Computed values

Crystal & Symmetry & Case & Theory & Remark & Result \\
\hline
IrZn8 & - & (100) film, about 8 Å thick ({110} on the underlying cubic axes), with Ag for the outermost Zn & DFT-PBEsol & - & calculated VBM–CBM gap 0.0 eV \\
CaMn$_{2}$NP & Cmcm & (100) surface, 3.6 Å thick film & DFT-r2SCAN & - & net magnetic moment μ 1.7 μ_B/atom \\
N$_{12}$P$_{6}$SeZn$_{4}$ & I$\bar{4}$3m & point defect V$_{N}$ (q = 0), 46-atom supercell, referenced to the pure elements & r2SCAN+D3(BJ)-ATM & - & formation enthalpy 4.1 eV \\
Rh5Cu & C2/m & (010) surface, 7.5 Å film & HISS & doubtful: it includes the strain energy of another functional's geometry & E$_{surf}$ 2.4 J/m² \\
alpha-PbO2-type O$_{2}$Sn & Pbcn & point defect Y$_{Sn}$, site fraction 1/8 & DFT-PBEsol & - & ΔE$_{sub}$ -2.5 eV \\
BS$_{2}$ & P2$_{1}$/c & point defect C$_{B}$ (site 2 of 2), site fraction 1/8 & r2SCAN+D3(BJ) & - & net spin magnetisation per cell 1 μ_B; max. atomic spin moment m$_{s}$ 0.233 μ_B \\
S$_{2}$TeTl$_{2}$ & Cmc2$_{1}$ & (110) surface, 17.8 Å thick film & mTASK & - & conduction band minimum below the vacuum level 2.5 eV \\
MgGaAlSe2S2 & C2 & - & DFT-HSE06 & - & ρ$_{calc}$ 3.429 g/cm³; average nearest-neighbor distance ⟨d$_{NN}$⟩ 2.329 Å; lattice parameter a 7.898 Å; lattice parameter b 10.42 Å; c 5.581 Å; conventional unit cell angle β 133.7 degrees \\
In$_{3}$Zr$_{5}$ & Fmmm & (110) surface, 10.2 Å thick film & DFT-r2SCAN & - & average nearest-neighbor distance ⟨d$_{NN}$⟩ 3.050 Å; separation of the film's two opposite outermost atomic planes 7.940 Å; shortest interatomic distance 2.999 Å \\
AsNiPZr$_{2}$ & P6$_{3}$/mmc & point defect Ni$_{As}$ (q = 0), 30-atom supercell, referenced to the pure elements & DFT-PBEsol & - & formation enthalpy 2.8 eV \\
PSbSr$_{2}$Zn & Ima2 & - & AM05 & doubtful: it includes the strain energy of another functional's geometry & enthalpy of formation -0.9 eV atom⁻¹ \\
Sb$_{2}$Se$_{2}$Te & R$\bar{3}$m & - & r2SCAN0 & - & calculated widest DOS gap near the Fermi level E$_{F}$ 1.307 eV; calculated electronic gap between occupied and empty levels 1.307 eV \\
F$_{7}$FrTl$_{2}$ & Cmmm & point defect V$_{F}$ (q = 0) (5-fold site), 30-atom supercell, referenced to the pure elements & r2SCAN+D4 & - & formation enthalpy 3.0 eV \\
CuPt$_{6}$Sb & Fm$\bar{3}$m & point defect Ge$_{Sb}$, site fraction 1/4 & DFT-HSE06 & - & ΔE$_{sub}$ -0.2 eV \\
O$_{6}$OsSr$_{2}$ & P$\bar{3}$ & point defect V$_{O}$ (q = 0), 27-atom supercell, referenced to the pure elements & DFT-HSE06 & doubtful: it includes the strain energy of another functional's geometry & formation enthalpy 0.1 eV \\
AcHO2 & P21 & (100) surface, 17.0 Å film & DFT-PBEsol & - & E$_{surf}$ 0.5 J/m² \\
Ta2NbCN2 & P3m1 & (11-20) surface, 5.9 Å film & r2SCAN+SOC & doubtful: it includes the strain energy of another functional's geometry & E$_{surf}$ 3.1 J/m² \\
NiPt$_{2}$Y$_{3}$ & P4/mmm & - & DFT-r2SCAN & - & mean density of states in a window of roughly ±0.2 eV centred on E$_{F}$ 0.536 states/eV per atom \\
BiCu$_{2}$In$_{2}$Sb & P$\bar{4}$m2 & - & RPA@r2SCAN & - & mixing energy relative to InCuSb and InCuBi in the F$\bar{4}$3m structure -4.103 meV per atom \\
CuGe$_{2}$O$_{7}$Sr$_{2}$ & P$\bar{4}$2$_{1}$m & (100) surface, 4.1 Å thick film & DFT-r2SCAN & - & calculated VBM–CBM gap 1.5 eV \\
Ba$_{2}$MgSr$_{8}$ & C2/m & (110) surface, 12.1 Å thick film & DFT-r2SCAN & - & mean density of states in a window of roughly ±0.2 eV centred on E$_{F}$ 1.468 states/eV per atom \\
Si2S3Se & Cm & O substituting for S (site 1 of 3), 6.67% O & HSE12s+SOC & - & calculated widest DOS gap near the Fermi level E$_{F}$ 3.830 eV; calculated electronic gap between occupied and empty levels 3.830 eV \\
BiCHf$_{2}$ & P6$_{3}$/mmc & (11$\bar{2}$0) surface, 8.5 Å thick film & DFT-HSE06 & - & work function φ 4.1 eV \\
Ag$_{2}$BaS$_{3}$SeSn & P1 & - & DFT-PBEsol & - & enthalpy of formation -0.8 eV atom⁻¹ \\
BaS$_{4}$Sr$_{3}$ & Cmmm & point defect P$_{S}$ (next to 1 Ba and 5 Sr), site fraction 1/16 & DFT-HSE06 & - & lattice parameter a 8.706 Å; lattice parameter b 12.27 Å; c 4.347 Å; ⟨d$_{NN}$⟩ (dopant site, 6-fold coordination) 3.116 Å; volumetric strain based on volume per atom 0.569 % \\
Zn6SeTe5 & Pm & - & r2SCAN0 & - & calculated widest DOS gap near the Fermi level E$_{F}$ 2.857 eV; calculated electronic gap between occupied and empty levels 2.857 eV \\
C$_{2}$Ge$_{3}$Si$_{11}$ & P1 & point defect B$_{C}$ (next to 4 Si), site fraction 1/4 & DFT-HSE06 & - & ΔE$_{sub}$ -0.9 eV \\
Co$_{2}$Ni$_{4}$Pt & Imm2 & (010) surface, 5.2 Å thick film & PET-OMat-S (machine-learned potential) & - & E$_{surf}$ 2.4 J/m² \\
SrIr2Si2 & I4/mmm & (100) surface, 16.4 Å film & HSE12 & - & calculated VBM–CBM gap 0.0 eV \\
Al$_{2}$B$_{2}$Co$_{3}$ & Cmmm & (100) surface, 4.4 Å thick film & DFT-PBEsol & doubtful: the cell's symmetry or starting geometry may have kept it from a lower structure & work function φ 4.9 eV \\
Ga4AlAsP4 & Imm2 & - & GFN1-xTB (tight binding) & - & volume 22 Å³/atom \\
Sc4RhInGa2 & R-3m & (11-20) surface, 4.7 Å film & DFT-r2SCAN & - & E$_{surf}$ 1.1 J/m² \\